{"formula": "rhombohedral NaLuS2(0001) on top of rhombohedral YOF(0001)", "xc": "r²SCAN+rVV10", "work of separation [J m⁻²]": 0.457, "shortest film–substrate distance [Å]": 2.44, "interface dipole barrier [eV]": -1.26}
{"formula": "orthorhombic SrZnO2(001) on top of rhombohedral KTbS2(0001), fit 2", "xc": "r²SCAN+rVV10", "work of separation [J m⁻²]": 0.331, "shortest film–substrate distance [Å]": 2.67, "interface dipole barrier [eV]": 0.598}
{"formula": "tetragonal BaTiO3(110) on top of antifluorite Mg2Si(110), fit 3", "xc": "r²SCAN+rVV10", "work of separation [J m⁻²]": 1.47, "shortest film–substrate distance [Å]": 1.77, "interface dipole barrier [eV]": -0.285}
{"formula": "cubic KHgF3(100) on top of orthorhombic ScAlN2(010) [wurtzite (10-10)]", "xc": "r²SCAN+rVV10", "work of separation [J m⁻²]": 3.14, "shortest film–substrate distance [Å]": 2.03, "interface dipole barrier [eV]": 0.696}
{"formula": "hexagonal Sc5Si3(0001) on top of hexagonal ZnS(0001)A [4H polytype]", "xc": "r²SCAN+rVV10", "remark": "this method failed a lab check: work of separation", "work of separation [J m⁻²]": 2.31}
{"formula": "CrB-type NiB(010) on top of ferroelectric orthorhombic ZrO2(110)", "xc": "r²SCAN+rVV10", "remark": "this method failed a lab check: work of separation", "work of separation [J m⁻²]": 1.18}
{"formula": "tetragonal TiAl(110) on top of tetragonal Pb2ZrTiO6(110) [perovskite (100)]", "xc": "r²SCAN+rVV10", "remark": "this method failed a lab check: work of separation", "work of separation [J m⁻²]": 2.08}
{"formula": "orthorhombic GeF2(100) on top of orthorhombic perovskite NaMgF3(010)", "xc": "r²SCAN+rVV10", "work of separation [J m⁻²]": 0.369, "shortest film–substrate distance [Å]": 1.99, "interface dipole barrier [eV]": 0.178}
{"formula": "delafossite PtCoO2(11-20) on top of tetragonal Zr3GeO8(101)", "xc": "r²SCAN+rVV10", "remark": "this method failed a lab check: work of separation", "work of separation [J m⁻²]": 2.40}
{"formula": "Pm-3m SrTiO3(100) on P42/m PdS(001), fit 3", "xc": "r²SCAN+rVV10", "work of separation [J m⁻²]": 1.00, "shortest film–substrate distance [Å]": 2.07, "interface dipole barrier [eV]": -1.41}
{"formula": "orthorhombic Y3Ge5(010) on top of trigonal Ge2As2Te5(0001)", "xc": "r²SCAN+rVV10", "remark": "this method failed a lab check: work of separation", "work of separation [J m⁻²]": 0.758}
{"formula": "c-BN(110) on top of orthorhombic InSbS3(001)", "xc": "r²SCAN+rVV10", "work of separation [J m⁻²]": 0.327, "shortest film–substrate distance [Å]": 2.13, "interface dipole barrier [eV]": 0.716}
{"formula": "tetragonal InGaAs2(001) [zincblende (100)] on top of cubic MgSe(100)", "xc": "r²SCAN+rVV10", "work of separation [J m⁻²]": 0.381, "shortest film–substrate distance [Å]": 2.54, "interface dipole barrier [eV]": 0.772}
{"formula": "hexagonal C(0001) on top of cubic Rb2S(111)", "xc": "r²SCAN+rVV10", "remark": "this method failed a lab check: work of separation", "work of separation [J m⁻²]": 0.243}
{"formula": "R-3m KDyS2(0001) on Pn-3m SiC2N4(100)", "xc": "r²SCAN+rVV10", "work of separation [J m⁻²]": 0.336, "shortest film–substrate distance [Å]": 2.76, "interface dipole barrier [eV]": -3.86}
{"formula": "F-43m LiAlGe(110) on C2/m Ga2O3(100)", "xc": "r²SCAN+rVV10", "work of separation [J m⁻²]": 0.823, "shortest film–substrate distance [Å]": 1.87, "interface dipole barrier [eV]": 0.00427}